DFT results

- cyclo[CH(SiH)CHCHCHCH] adsorbed on Sc/Si-terminated ScSi(010) (axes c < a < b): rev-vdW-DF2 (remark: this method missed its lab check; the program warned about an electronic state) formation energy relative to SiH<sub>4</sub>(g), CH<sub>4</sub>(g) and H<sub>2</sub>(g) 4.47 eV
- V_O defect in the interface region of a-Al<sub>2</sub>O<sub>3</sub> on a-InGaZn<sub>4</sub>O<sub>7</sub>, 1.4 Å into the amorphous InGaZn4O7 from interface 2, total charge +2, reaction: H in the O vacancy + H on a nearby anion → the vacancy + H2: r2SCAN (remark: one path at one site in one model; not checked against measurements) forward barrier height 0.89 eV, E<sub>a</sub>,rev 0.35 eV, reaction energy, ΔE 0.54 eV
- N on O's site in amorphous Ga-Zn oxide (Ga:Zn = 1:2), at an O site originally bonded to Ga at 1.92 Å, Zn at 1.96 Å, Zn at 1.99 Å, Zn at 2.09 Å: HSE06 (remark: a learned potential made the glass; not checked against measurements, and a related check on crystals missed; the RPA puts such levels lower in energy; one site in one model) (+/−) transition level below the conduction band 1.40 eV
- adsorbed CH<sub>2</sub>CO on W(110): r2SCAN+rVV10//rev-vdW-DF2 (remark: the same calculation in rev-vdW-DF2 missed its lab check on binding energies) adsorption Gibbs free energy ΔG<sub>ads</sub>(T, p) at T = 200 °C and p = 10 Pa, harmonic approximation -1.94 eV, adsorption Gibbs free energy ΔG<sub>ads</sub>(T, p) at T = 300 °C and p = 10 Pa, harmonic approximation -1.66 eV, adsorption Gibbs free energy ΔG<sub>ads</sub>(T, p) at T = 400 °C and p = 10 Pa, harmonic approximation -1.39 eV
- CHCCHCHCHC* → CCHCHCHC* + CH* on Cu(111): optB88-vdW//rev-vdW-DF2 (remark: the same calculation in rev-vdW-DF2 missed its lab check) activation energy from the adsorbed reactant 1.80 eV
- the aqueous reaction Si(NH2)3(NHBH2) + H3PO4 → BH2(NH2) + Si(NH2)3(OP(O)(OH)2), undissociated molecules at 1 mol/L in pure water, no explicit solvent: ωB97M-V/C-PCM//B3LYP-D4 (remark: checked against only a few measurements) reaction free energy at 25 °C -82.4 kJ mol⁻¹
- aqueous-phase Si-C bond scission by acidic hydrolysis (H<sub>3</sub>O⁺) in the Si(OH)<sub>3</sub>-CH<sub>2</sub>SiH<sub>3</sub> cluster model of SiC or SiCO, dissociative reaction path, 1 M etchant, 3 added explicit waters: LC-ωPBE-D3(BJ)/SMD//B3LYP-D4 (remark: this method missed its lab check; probably too high, as the hydronium must stay beside the bond) relative Gibbs energy of the post-reaction complex (25 °C, separated reactants as zero) -30.6 kJ mol⁻¹
- aqueous oxidation of the Si-Si bond of SiF2-Si on an edge of a ten-atom cage cut from silicon and capped with H, as on a (100) face (a cluster model of silicon) by peracetic acid, extra explicit H2O: 3, etchant: 1 mol/L, reaction type: multistep oxidation: ωB97M-V/C-PCM//B3LYP-D4 (remark: this method missed its lab check) ΔG‡ at 25 °C (maximum rise in G from the reactants or any prior minimum) 71.5 kJ mol⁻¹, base-10 logarithm of the per-bond Eyring rate in s⁻¹ at 25 °C and an etchant concentration of 1 mol L⁻¹ 0.3